{"compound": "amorphous SiO2 with 4.1 OH per nm²", "system": "reaction O-H* + O-Sn(iPr)(NMe2)2* → (O)2Sn(iPr)(NMe2)* + HNMe2 (later ligand exchange; following O-H* + Sn(iPr)(NMe2)3 → O-Sn(iPr)(NMe2)2* + HNMe2; the grafted Sn is bonded to one O of the surface), 1.45 nm² cell", "method": "HSE06-D3(BJ)//r2SCAN+rVV10", "remark": "may be largely strain; one patch of a glass that a learned potential made", "computed E_LUMO − E_HOMO of the thin slab after the step (surface states counted, any volatile product removed) [eV]": 4.37, "slab HOMO energy vs. vacuum after reaction (any gas-phase product removed) [eV]": -6.08, "E_LUMO of the reacted slab vs. vacuum (any gas-phase product removed) [eV]": -1.71}
{"compound": "(0001)-oriented beta-Si3N4 with surface concentrations of 6.0 NH2/nm2 and 6.0 NH/nm2", "system": "reaction Al-N-H* + SiH2Cl2 → Al-N-SiH2Cl* + HCl (next cycle's ligand exchange; following N-H* + AlMe3 → N-AlMe2* + CH4 and then N-AlMe2* + NH3 → N-AlMe(NH2)* + CH4 and then N-AlMe(NH2)* + NH3 → N-Al(NH2)2* + CH4; the grafted Al is bonded to one N and two NH2 of the surface), lateral cell size 1.50 nm²", "method": "HSE06-D3(BJ)//r2SCAN+rVV10", "computed E_LUMO − E_HOMO of the thin slab before the step (surface states counted) [eV]": 4.17, "E_HOMO (slab, vs. vacuum, before reaction) [eV]": -5.02, "E_LUMO of the slab vs. vacuum (before the step) [eV]": -0.85, "computed gap between the highest occupied and lowest unoccupied levels of the thin slab at the transition state (surface states included) [eV]": 4.83, "computed E_LUMO − E_HOMO of the thin slab after the step (surface states counted, any volatile product removed) [eV]": 4.40, "slab HOMO energy vs. vacuum after reaction (any gas-phase product removed) [eV]": -5.57}